First-principles data

| compound | symmetry | method | remark | energy of formation [eV per atom] | experimental value |
|---|---|---|---|---|---|
| AgCu2Sn | Amm2 | DFT-PBEsol | - | 0.03 | - |
| Ta5VC6 | C2/m | optB88-vdW | - | -0.70 | - |
| KEuPd5Ag5 | Cmm2 | PET-OMat-S (machine-learned potential) | - | -0.21 | - |
| CoPtNi2 | R-3m | PET-OMat-S (machine-learned potential) | - | 0.01 | - |
| Rb2TaNbO6 | Pmm2 | LAK | doubtful: it includes the strain energy of another functional's geometry | -2.82 | - |
| Rb2KTaO8 | I-42m | DFT-PBEsol | - | -1.51 | - |
| Cu3Zn | Pmmm | DFT-PBEsol | - | -0.06 | Cu3Zn (phase not stated): formation enthalpy -30.1 kJ/mol (298 K) |
| AlB3N4 | Imm2 | PBE+D3 | doubtful: it includes the strain energy of another functional's geometry | -0.81 | - |
| CaNiSi2O6 | C2/c | DFT-PBE | - | -2.47 | - |
| Ba2SrTi3O9 | P-3m1 | DFT-PBEsol | - | -3.23 | - |
| CuAlNBr | R3m | rev-vdW-DF2 | - | -0.04 | - |
| VTiNbO6 | Cm | DFT-PBE | - | -2.65 | - |